DFT results

According to HSE06-D3(BJ)//r2SCAN+rVV10, the reaction O-H* + PCl3 → O-PCl2* + HCl (first ligand exchange) on hydroxylated α-Al2O3 (0001) with a bridging OH density of 15.3 nm⁻² (1.37 nm² cell) has a calculated energy gap of the unreacted thin slab including surface states of 5.65 eV, an E_HOMO (slab, vs. vacuum, before reaction) of -6.32 eV, an E_LUMO of the slab vs. vacuum (before the step) of -0.67 eV, a calculated gap between the highest occupied and lowest unoccupied levels of the reacted thin slab (surface states included, any gaseous product removed) of 5.63 eV, a highest occupied orbital energy E_HOMO of the reacted slab (vacuum level at zero, any gaseous product desorbed) of -7.12 eV and an E_LUMO − E_vac of the slab after reaction, with any gaseous byproduct removed of -1.48 eV.
According to r2SCAN+rVV10, the reaction B-O-H* + InMe3 → B-O-InMe2* + CH4 (next cycle's ligand exchange; following O-H* + BCl3 → O-BCl2* + HCl and then O-BCl2* + H2O → O-BCl(OH)* + HCl and then O-BCl(OH)* + H2O → O-B(OH)2* + HCl; the grafted B is bonded to one O of the surface) on α-cristobalite SiO2(101) with 4.9 single silanols per nm² (1.63 nm² cell) has a calculated energy gap of the unreacted thin slab including surface states of 6.63 eV and a calculated thin-slab band gap with surface states for the activated complex of 5.07 eV.
According to HSE06-D3(BJ)//r2SCAN+rVV10, the etch step (*Si)GeF3 + HF(g) + H2O(g) → *SiH + GeF4(g) + H2O(g) (HF breaking the last Ge-Si back bond, with H2O as the proton's relay; once the site has reacted with 2 HF) on Si0.5Ge0.5(100)-(2×1), with one H on each dimer atom (at the Ge that starts bonded to F at 1.73, F at 1.75, F at 1.75 and Si at 2.39 Å, whose 2.39 Å bond breaks, 1.22 nm² cell) (remark: its k-points omit Γ, so the gap may be too wide; may include the relief of strain in an etched pit; one random arrangement of the alloy) has a calculated electronic band gap of the thin slab model at the end of the step, including surface states, with any evolved gas removed of 2.24 eV, a highest occupied orbital energy ε_HOMO of the slab relative to E_vac (post-step, any volatile product removed) of -5.29 eV and a vacuum-referenced energy of the slab's lowest unoccupied state after reaction and desorption of any volatile product of -3.06 eV.
At the HSE06-D3(BJ)//r2SCAN+rVV10 level, the reaction Zr(NEtMe)4 → Zr(NEtMe)3* + NEtMe* (dissociative adsorption) on bare Si(100)-p(2×2) with asymmetric dimers (1.18 nm² cell) (remark: its k-points omit Γ, so the gap may be too wide) shows a calculated energy gap of the unreacted thin slab including surface states of 0.80 eV, an E_HOMO (slab, vs. vacuum, before reaction) of -5.50 eV, an E_LUMO of the slab vs. vacuum (before the step) of -4.70 eV and a calculated thin-slab band gap including surface states with the products adsorbed of 0.93 eV.
According to HSE06-D3(BJ)//r2SCAN+rVV10, the etch step (*N)GeF3 + HF(g) → *NH + GeF4(g) (HF breaking the last Ge-N back bond; once the site has reacted with 2 HF; Ge in place of the reacting Si atom; the site also has a dative bond to *NH; the site also has a dative bond to *NH2) on β-Si3N4(0001) with 6.0 NH2 and 6.0 NH per nm² (1.50 nm² cell) (remark: other bonds change too; the reference surface relaxed to a lower form) has a calculated electronic band gap of the thin slab model at the end of the step, including surface states, with any evolved gas removed of 4.16 eV, a highest occupied orbital energy ε_HOMO of the slab relative to E_vac (post-step, any volatile product removed) of -4.88 eV and a vacuum-referenced energy of the slab's lowest unoccupied state after reaction and desorption of any volatile product of -0.72 eV.
At the r2SCAN+rVV10 level, the etch step (*Ge)2GeF2 → the surface without it + GeF2(g) (GeF2 leaving; once the site has reacted with 1 HF) on Ge(111) surface with each topmost Ge atom bonded to one H atom (1.25 nm² cell) (remark: its k-points omit Γ, so the gap may be too wide) shows a calculated E_gap (thin slab, incl. surface states, before reaction) of 1.55 eV and a calculated electronic band gap of the thin slab model at the end of the step, including surface states, with any evolved gas removed of 0.40 eV.